| formula | space group | system | method | remark | result |
|---|---|---|---|---|---|
| Hf3SiO8 | No. 215 | - | HISS | - | calculated largest spacing between adjacent energy levels near the Fermi level 6.912 eV; calculated HOMO-LUMO gap 6.912 eV |
| A15 Nb3Sn | No. 223 | Mo_Nb defect, 1 in every 24 substituted | DFT-HSE06 | doubtful: it includes the strain energy of another functional's geometry | substitution energy 0.07 eV |